Within rVV10, Sn$_{3}$S$_{4}$Se$_{2}$ [P3m1, trigonal] is found to have an average electron effective mass of 0.33 m_0. Within N12, ordered KCuSe$_{0.25}$S$_{0.75}$ [Imm2, orthorhombic] ((010) biaxial strain, ε = +1.2%) is found to have a calculated energy gap of 0.6 eV. Within LAK, ordered Zn$_{2}$PdGa$_{0.5}$Al$_{0.5}$ [P-6m2, hexagonal] (remark: doubtful: it includes the strain energy of another functional's geometry) is found to have a formation energy per atom of -0.3 eV atom⁻¹. Within MS2, Ti$_{3}$TaN [Pm-3m, cubic] is found to have an electronic density of states near the Fermi level (within about 0.2 eV) of 0.548 states/eV per atom. Within DFT-r2SCAN, ScBiO3 [Cc] (-1.5% biaxial strain in the (100) plane) is found to have a lowest zone-center optical phonon frequency (negative if imaginary) of 45.40 cm⁻¹, an ε$_{∞}$ (isotropic average) of 5.360 and a static refractive index n(0) averaged over directions of 2.315. ordered Ga$_{0.8}$Al$_{0.2}$Sb [Imm2, orthorhombic] was studied in PET-OMat-S (machine-learned potential), where its θ$_{D}$ from the mean sound velocity equals 257.2 K. Within DFT-HSE06, cubic In$_{2}$O$_{3}$ (biaxially strained by +2.4% in the (001) plane, cell otherwise fixed) is found to have a calculated minimum direct band gap of 2.302 eV. Experimentally, unstrained In2O3 (cubic, Ia-3) has a band gap of 2.8 eV. Zr$_{3}$GaC [Pm-3m, cubic] was studied in DFT-PBEsol (remark: without LO-TO splitting), where its ω$_{max}$(Γ) equals 618 cm⁻¹. Te$_{4}$O$_{4}$SeS$_{3}$ [Cm, monoclinic] was studied in rVV10, where its average volume per atom equals 20 Å³/atom. Within WC, Zn$_{2}$Sn [Fm-3m, cubic] is found to have an electronic density of states near the Fermi level (within about 0.2 eV) of 0.245 states/eV per atom, a mean magnitude of the group velocity on the Fermi surface of 11.40 10⁵ m/s, an elastic stiffness c11 of 45.70 GPa, an elastic stiffness c12 of 56.68 GPa and an elastic stiffness c44 of 2.65 GPa. V$_{2}$Rh$_{3}$ [Immm, orthorhombic] was studied in DFT-PBEsol, where its electronic density of states near the Fermi level (within about 0.2 eV) equals 1.064 states/eV per atom, its G$_{Hill}$ equals 100.7 GPa, its Young's modulus (Voigt–Reuss–Hill average) equals 267.6 GPa, its Voigt-Reuss-Hill Poisson ratio ν$_{VRH}$ equals 0.328, its longitudinal wave speed c$_{L}$ in a polycrystal equals 6.202 km/s and its shear sound speed (polycrystalline) equals 3.136 km/s. Ba$_{2}$TiSnO$_{6}$ [Fm-3m, cubic] was studied in DD-PBE0, where its calculated energy gap equals 5.0 eV.